r2SCAN+rVV10 run on Cu ad-cluster of 4 atoms on W(110), most stable structure located, not reacted with the substrate (remark: this method missed its lab check) finished: binding energy per atom against isolated adatoms (positive if bound) = 0.22 eV, energy to detach one atom as an isolated adatom = 0.38 eV, energy per atom relative to the bulk metal = -0.01 eV, binding energy per atom against free atoms (positive if bound) = 4.14 eV, energy to split into adsorbed clusters of 2 and 2 atoms = 0.41 eV
hybrid DFT (HSE06) run on nitrogen incorporated in place of oxygen in an amorphous In-Ga-O network (In-to-Ga ratio of 3 to 1), on O site, pre-defect bond distances 1.85 Å to Ga and 2.17/2.31/2.32 Å to In, EC − EF = 0, w.r.t. ½N₂ and ½O₂ (remark: a learned potential made the glass; not checked against measurements, and a related check on crystals missed; a single hole may be bound too weakly; one site in one model; includes a lasting rearrangement of the glass) finished: formation energy (charge 0) = 4.58 eV
scalar-relativistic r2SCAN run on an isolated pair of neutral O and Hf atoms, lowest electronic state found, positive if the Hf end is positive finished: dipole moment (0.2 Å apart) = 1.28 D, dipole moment (0.25 Å apart) = 1.35 D, dipole moment (0.3 Å apart) = 0.99 D, dipole moment (0.35 Å apart) = -0.31 D, dipole moment (0.4 Å apart) = -1.07 D, dipole moment (0.45 Å apart) = -0.67 D
ωB97M-V//r2SCAN+rVV10 run on delta-ZnCl₂ (100), reaction Zn(C2H5)* + Cl* + C2H6(g) → Zn(C2H5)2* + HCl(g) at a top Zn atom (originally bonded to 4 Cl), 1.82 nm² slab cell (remark: not checked against measurements; a state may be metastable) finished: reaction energy of the ligand's uptake = 2.20 eV